Relaxed structures from a DFT study of the etch step (*NH)SiF2(CH3) + HF(g) + NH3(g) → *NH2 + NH3(g) + SiF3(CH3)(g) (HF breaking the last Si-N back bond, with NH3 as the proton's relay) on α-cristobalite SiO2(101) with 4.9 single silanols per nm²

They can include metastable forms, forms that only their symmetry keeps from distorting, and reference structures, such as a clean host or a free molecule. Many lattices were held, and may come from another functional. Learned potentials proposed many of the starting structures, and made any amorphous part.

A slab (1 C, 3 F, 23 H, 2 N, 63 O and 33 Si atoms), relaxed in r2SCAN+rVV10 with the first 40 atoms held:
125
Lattice="12.8567 0 0 -2.0524 12.6918 0 0 0 27.5" pbc="T T F"
H 7.08 2.814 6
H 3.353 5.987 6
H -0.375 9.16 6
H 8.755 12.333 6
H 1.73 0.184 6.474
H 10.859 3.357 6.474
H 7.132 6.53 6.474
H 3.405 9.703 6.474
O 5.86 1.102 7.332
O 2.133 4.275 7.332
O 11.262 7.448 7.332
O 7.535 10.621 7.332
Si 6.589 2.542 7.355
Si 2.862 5.715 7.355
Si -0.866 8.888 7.355
Si 8.264 12.061 7.355
Si 2.254 0.295 7.843
O 9.267 0.518 7.773
Si 11.383 3.467 7.843
O 5.539 3.691 7.773
Si 7.656 6.64 7.843
O 1.812 6.864 7.773
Si 3.929 9.813 7.843
O 10.941 10.037 7.773
O 0 2.816 7.898
O 9.129 5.989 7.898
O 5.402 9.162 7.898
O 1.675 12.335 7.898
Si 5.232 0.017 8.345
O 2.383 1.84 8.29
Si 1.505 3.19 8.345
O 11.512 5.013 8.29
Si 10.634 6.363 8.345
O 7.785 8.186 8.29
Si 6.907 9.536 8.345
O 4.058 11.358 8.29
O 7.806 2.577 8.414
O 4.078 5.75 8.414
O 0.351 8.923 8.414
O 9.481 12.096 8.414
Si 9.103 1.723 8.845
O 10.411 2.67 8.868
Si 5.377 4.893 8.854
O 6.683 5.846 8.864
Si 1.648 8.063 8.855
O 2.955 9.017 8.867
Si 10.78 11.239 8.854
O -0.772 12.192 8.868
O 5.257 0.655 9.825
O 1.56 3.812 9.83
O 10.716 6.984 9.825
O 6.9 10.169 9.834
O 8.883 1.165 10.348
O 1.422 7.486 10.345
O 5.18 4.328 10.353
O 10.573 10.687 10.361
Si 4.658 0.385 11.296
O 0.136 2.143 11.277
Si 0.936 3.555 11.289
O 9.269 5.319 11.255
Si 10.076 6.724 11.274
O 5.606 8.452 11.345
Si 6.335 9.888 11.32
O 1.891 11.625 11.301
O -0.091 4.75 11.626
O 9.075 7.949 11.578
O 3.595 1.543 11.661
O 5.298 11.054 11.753
Si 9.439 1.348 11.851
Si 5.709 4.5 11.876
O 3.464 6.994 11.941
Si 1.99 7.634 11.858
Si -1.735 10.856 11.876
O 10.902 0.684 12.003
O 7.189 3.861 12.021
O -0.255 10.242 12.006
O 9.562 2.893 12.311
O 5.838 6.042 12.329
O 2.107 9.19 12.284
O -1.647 12.406 12.336
O 5.875 0.464 12.361
Si 12.427 1.095 12.37
O 2.096 3.544 12.41
Si 8.711 4.271 12.364
O 11.231 6.73 12.403
Si 4.957 7.406 12.416
O 7.569 9.955 12.369
Si 1.281 10.571 12.378
Si 3.425 2.698 12.795
O 4.697 3.688 12.837
Si -0.304 5.87 12.78
O 0.984 6.839 12.848
Si 8.85 9.031 12.751
Si 5.083 12.254 12.816
O 8.466 0.52 12.855
O 10.114 10.056 12.869
O 12.548 1.678 13.88
O 8.936 4.89 13.853
O 4.88 8.023 13.891
O 1.349 11.219 13.867
H -0.347 2.629 14.042
H 8.626 5.79 14.031
O 8.608 8.25 14.141
O -0.549 5.108 14.197
H 7.68 12.145 14.185
O 3.301 2.047 14.271
H 2.779 1.243 14.363
H 5.601 8.499 14.362
H 2.169 11.116 14.364
N 4.815 11.653 14.386
H 11.405 5.162 14.533
H 5.147 10.699 14.555
H 9.022 11.276 14.633
H 7.845 8.609 14.672
H 7.229 2.102 14.882
N 8.077 11.541 14.911
H 5.48 1.865 15.045
H 7.43 10.643 15.03
F 6.638 9.499 15.152
C 6.447 1.676 15.517
H 8.091 12.052 15.79
Si 4.658 12.585 15.807
H 6.464 2.207 16.472
F 3.498 11.961 16.694
F 5.986 12.379 16.685

A slab (1 C, 3 F, 23 H, 2 N, 63 O and 33 Si atoms), relaxed in r2SCAN+rVV10 with the first 40 atoms held:
125
Lattice="12.8567 0 0 -2.0524 12.6918 0 0 0 27.5" pbc="T T F"
H 7.08 2.814 6
H 3.353 5.987 6
H -0.375 9.16 6
H 8.755 12.333 6
H 1.73 0.184 6.474
H 10.859 3.357 6.474
H 7.132 6.53 6.474
H 3.405 9.703 6.474
O 5.86 1.102 7.332
O 2.133 4.275 7.332
O 11.262 7.448 7.332
O 7.535 10.621 7.332
Si 6.589 2.542 7.355
Si 2.862 5.715 7.355
Si -0.866 8.888 7.355
Si 8.264 12.061 7.355
Si 2.254 0.295 7.843
O 9.267 0.518 7.773
Si 11.383 3.467 7.843
O 5.539 3.691 7.773
Si 7.656 6.64 7.843
O 1.812 6.864 7.773
Si 3.929 9.813 7.843
O 10.941 10.037 7.773
O 0 2.816 7.898
O 9.129 5.989 7.898
O 5.402 9.162 7.898
O 1.675 12.335 7.898
Si 5.232 0.017 8.345
O 2.383 1.84 8.29
Si 1.505 3.19 8.345
O 11.512 5.013 8.29
Si 10.634 6.363 8.345
O 7.785 8.186 8.29
Si 6.907 9.536 8.345
O 4.058 11.358 8.29
O 7.806 2.577 8.414
O 4.078 5.75 8.414
O 0.351 8.923 8.414
O 9.481 12.096 8.414
Si 9.104 1.723 8.846
O 10.411 2.672 8.869
Si 5.377 4.894 8.854
O 6.683 5.846 8.864
Si 1.648 8.063 8.854
O 2.954 9.018 8.867
Si 10.78 11.239 8.853
O -0.772 12.193 8.869
O 5.245 0.652 9.828
O 1.557 3.822 9.825
O 10.714 6.987 9.824
O 6.902 10.169 9.835
O 1.424 7.48 10.342
O 8.898 1.164 10.351
O 5.182 4.328 10.353
O 10.57 10.685 10.358
Si 4.657 0.394 11.307
O 0.14 2.144 11.264
Si 0.929 3.563 11.28
O 9.264 5.327 11.252
Si 10.074 6.73 11.272
O 5.601 8.459 11.349
Si 6.334 9.892 11.32
O 1.897 11.633 11.337
O -0.108 4.749 11.622
O 9.075 7.956 11.578
O 3.598 1.556 11.678
O 5.303 11.065 11.75
Si 9.449 1.353 11.855
Si 5.713 4.504 11.875
O 3.466 6.987 11.942
Si 1.991 7.628 11.854
Si -1.729 10.852 11.87
O 10.914 0.698 12.03
O 7.191 3.865 12.025
O -0.252 10.232 11.993
O 9.566 2.9 12.307
O 5.844 6.049 12.322
O 2.112 9.184 12.276
O -1.633 12.404 12.324
O 5.888 0.484 12.358
Si 12.449 1.096 12.366
O 2.09 3.561 12.398
Si 8.714 4.277 12.362
O 11.229 6.736 12.401
Si 4.957 7.407 12.416
O 7.567 9.958 12.372
Si 1.279 10.56 12.39
Si 3.418 2.722 12.798
O 4.701 3.697 12.839
Si -0.309 5.871 12.777
O 0.983 6.833 12.843
Si 8.853 9.038 12.752
Si 5.088 12.264 12.812
O 8.476 0.524 12.859
O 10.117 10.063 12.868
O -0.231 1.685 13.872
O 8.945 4.894 13.851
O 4.88 8.017 13.894
O 1.318 11.166 13.894
H -0.349 2.631 14.03
H 8.639 5.795 14.029
O 8.617 8.258 14.145
O -0.552 5.112 14.197
H 7.664 12.135 14.175
O 3.276 2.102 14.287
H 2.559 1.479 14.44
H 5.6 8.494 14.365
H 2.142 11.099 14.389
N 4.815 11.656 14.378
H 11.396 5.146 14.518
H 5.137 10.698 14.542
H 7.85 8.608 14.674
H 9.007 11.29 14.664
H 7.196 2.109 14.924
N 8.052 11.544 14.917
H 5.447 1.842 15.035
H 7.413 10.638 15.032
F 6.632 9.494 15.159
C 6.403 1.663 15.531
H 8.038 12.065 15.791
Si 4.633 12.573 15.805
H 6.382 2.182 16.494
F 3.473 11.925 16.676
F 5.956 12.376 16.695

A slab (1 C, 3 F, 23 H, 2 N, 63 O and 33 Si atoms), relaxed in r2SCAN+rVV10 with the first 40 atoms held:
125
Lattice="12.8567 0 0 -2.0524 12.6918 0 0 0 27.5" pbc="T T F"
H 7.08 2.814 6
H 3.353 5.987 6
H -0.375 9.16 6
H 8.755 12.333 6
H 1.73 0.184 6.474
H 10.859 3.357 6.474
H 7.132 6.53 6.474
H 3.405 9.703 6.474
O 5.86 1.102 7.332
O 2.133 4.275 7.332
O 11.262 7.448 7.332
O 7.535 10.621 7.332
Si 6.589 2.542 7.355
Si 2.862 5.715 7.355
Si -0.866 8.888 7.355
Si 8.264 12.061 7.355
Si 2.254 0.295 7.843
O 9.267 0.518 7.773
Si 11.383 3.467 7.843
O 5.539 3.691 7.773
Si 7.656 6.64 7.843
O 1.812 6.864 7.773
Si 3.929 9.813 7.843
O 10.941 10.037 7.773
O 0 2.816 7.898
O 9.129 5.989 7.898
O 5.402 9.162 7.898
O 1.675 12.335 7.898
Si 5.232 0.017 8.345
O 2.383 1.84 8.29
Si 1.505 3.19 8.345
O 11.512 5.013 8.29
Si 10.634 6.363 8.345
O 7.785 8.186 8.29
Si 6.907 9.536 8.345
O 4.058 11.358 8.29
O 7.806 2.577 8.414
O 4.078 5.75 8.414
O 0.351 8.923 8.414
O 9.481 12.096 8.414
Si 9.104 1.72 8.836
Si 10.778 11.238 8.85
O 10.408 2.672 8.87
Si 5.377 4.892 8.853
O 6.681 5.847 8.864
Si 1.653 8.066 8.852
O 2.953 9.026 8.864
O -0.774 12.192 8.867
O 5.246 0.647 9.832
O 1.503 3.832 9.825
O 10.684 6.985 9.833
O 6.951 10.189 9.82
O 8.891 1.089 10.31
O 10.565 10.66 10.343
O 5.184 4.32 10.35
O 1.488 7.492 10.351
O 5.558 8.5 11.241
Si 4.648 0.441 11.317
O 0.13 2.178 11.323
Si 0.901 3.606 11.305
O 9.241 5.354 11.293
Si 10.064 6.745 11.302
Si 6.328 9.92 11.278
O 1.797 11.727 11.353
O 9.054 7.967 11.629
O 3.649 1.652 11.676
O -0.125 4.789 11.686
O 5.304 11.113 11.653
Si 9.463 1.325 11.793
Si 5.736 4.516 11.863
Si 2.003 7.697 11.875
Si -1.735 10.844 11.852
O 10.918 0.663 12.006
O 7.199 3.858 12.023
O -0.268 10.191 11.99
O 3.482 7.079 12.082
O 9.6 2.884 12.151
O 5.881 6.081 12.241
O -1.591 12.406 12.246
O 2.13 9.263 12.265
O 5.878 0.468 12.374
Si 12.451 1.068 12.369
O 2.11 3.645 12.37
Si 8.735 4.241 12.357
O 11.22 6.762 12.428
Si 5.024 7.445 12.359
O 7.505 9.956 12.389
Si 1.247 10.609 12.383
O 8.457 0.576 12.841
Si 3.422 2.806 12.798
Si -0.298 5.93 12.841
O 0.964 6.945 12.843
Si 8.822 9.092 12.763
Si 5.107 12.262 12.77
O 4.716 3.769 12.867
O 10.093 10.093 12.857
O 5.218 8.122 13.832
O -0.252 1.57 13.905
O 8.936 4.769 13.871
O 1.366 11.26 13.866
H 12.066 2.342 14.208
H 6.116 8.081 14.191
O 8.466 8.412 14.2
O 3.211 2.182 14.278
O -0.394 5.331 14.324
H 4.973 10.518 14.292
N 4.928 11.536 14.301
H 9.62 4.262 14.37
H 8.938 7.607 14.441
H 9.475 0.625 14.482
H 2.338 1.821 14.465
H 11.848 4.606 14.558
H 1.491 10.684 14.624
F 10.858 3.261 14.893
H 6.829 1.906 14.971
H 10.939 0.372 15.226
H 5.137 1.458 15.173
H 10.318 1.948 15.211
N 10.062 0.889 15.286
C 6.133 1.351 15.61
Si 4.548 12.286 15.772
H 9.562 0.642 16.14
F 3.46 11.422 16.542
H 6.126 1.833 16.592
F 5.84 12.211 16.738

A slab (1 C, 2 F, 19 H, 1 N, 63 O and 33 Si atoms), relaxed in r2SCAN+rVV10 with the first 40 atoms held:
119
Lattice="12.8567 0 0 -2.0524 12.6918 0 0 0 27.5" pbc="T T F"
H 7.08 2.814 6
H 3.353 5.987 6
H -0.375 9.16 6
H 8.755 12.333 6
H 1.73 0.184 6.474
H 10.859 3.357 6.474
H 7.132 6.53 6.474
H 3.405 9.703 6.474
O 5.86 1.102 7.332
O 2.133 4.275 7.332
O 11.262 7.448 7.332
O 7.535 10.621 7.332
Si 6.589 2.542 7.355
Si 2.862 5.715 7.355
Si -0.866 8.888 7.355
Si 8.264 12.061 7.355
Si 2.254 0.295 7.843
O 9.267 0.518 7.773
Si 11.383 3.467 7.843
O 5.539 3.691 7.773
Si 7.656 6.64 7.843
O 1.812 6.864 7.773
Si 3.929 9.813 7.843
O 10.941 10.037 7.773
O 0 2.816 7.898
O 9.129 5.989 7.898
O 5.402 9.162 7.898
O 1.675 12.335 7.898
Si 5.232 0.017 8.345
O 2.383 1.84 8.29
Si 1.505 3.19 8.345
O 11.512 5.013 8.29
Si 10.634 6.363 8.345
O 7.785 8.186 8.29
Si 6.907 9.536 8.345
O 4.058 11.358 8.29
O 7.806 2.577 8.414
O 4.078 5.75 8.414
O 0.351 8.923 8.414
O 9.481 12.096 8.414
Si 9.104 1.719 8.847
Si 5.378 4.892 8.848
O 10.407 2.675 8.867
O 6.683 5.846 8.867
Si 1.652 8.067 8.86
O 2.956 9.02 8.865
Si 10.775 11.238 8.851
O -0.773 12.188 8.868
O 5.249 0.637 9.835
O 1.555 3.813 9.831
O 10.663 6.982 9.836
O 6.944 10.187 9.818
O 8.887 1.144 10.339
O 5.182 4.31 10.341
O 10.526 10.67 10.34
O 1.48 7.515 10.371
O 5.56 8.468 11.223
Si 4.637 0.388 11.308
O 0.116 2.147 11.269
Si 0.919 3.553 11.286
O 9.276 5.307 11.311
Si 10.046 6.733 11.301
Si 6.306 9.905 11.266
O 1.827 11.651 11.323
O -0.097 4.767 11.616
O 5.262 11.078 11.634
O 3.612 1.586 11.658
O 9.016 7.921 11.657
Si 11.088 10.839 11.849
Si 9.432 1.301 11.853
Si 5.703 4.496 11.86
Si 1.987 7.693 11.905
O -0.299 10.189 11.927
O 10.904 0.665 11.99
O 7.171 3.839 12.049
O 3.471 7.088 12.099
O 9.557 2.859 12.288
O 5.854 6.056 12.253
O -1.634 12.392 12.276
O 5.841 0.432 12.39
Si 12.428 1.071 12.357
O 2.075 3.549 12.415
Si 8.704 4.226 12.362
O 11.22 6.745 12.413
Si 5.02 7.438 12.359
O 2.072 9.243 12.355
O 7.48 9.939 12.377
Si 1.193 10.603 12.39
O 8.412 0.523 12.832
Si 3.417 2.723 12.801
O 4.678 3.737 12.844
Si -0.307 5.884 12.769
Si 8.79 9.083 12.766
O 10.083 10.045 12.842
Si 5.08 12.218 12.772
O 0.971 6.862 12.853
O 8.903 4.913 13.841
O 5.233 8.118 13.825
O -0.245 1.655 13.86
O 1.099 11.276 13.854
H -0.324 2.603 14.02
O -0.539 5.132 14.198
H 6.143 8.122 14.16
O 8.408 8.418 14.206
O 3.325 2.081 14.282
H 4.937 10.439 14.259
N 4.832 11.452 14.271
H 2.681 1.378 14.424
H 11.4 5.114 14.49
H 8.943 7.677 14.504
H 1.797 11.238 14.519
H 8.437 4.495 14.571
H 5.796 1.726 14.975
H 7.522 1.614 15.406
C 6.511 1.307 15.688
Si 4.345 12.172 15.725
F 2.83 11.729 16.031
H 6.281 1.72 16.674
F 5.158 11.552 16.938
